## Co2FeSi (Fm-3m)
RPBE results
magnetic moment: 1.40 μB/atom
expt.: saturation moment per atom 1.48 μB (full Heusler)

## Mn-Au compound MnAu$_2$ (I4/mmm, no. 139), at 15 gigapascals
r2SCAN results
magnetic moment: 1.35 μB/atom
expt.: MnAu2 (I4/mmm) at ambient pressure: saturation moment per atom 1.16 μB (in a saturating field, field-induced ferromagnetic state, above 20 kOe)